According to r²SCAN, Ra2YMoO6 (#225) (-0.75% equibiaxial strain in (001)) has a DOS near E_F (about ±0.2 eV) of 0.386 states/eV per atom, a strain energy of 1.695 meV/atom and a half-trace of the in-plane stress tensor (compression negative) of -2.443 GPa.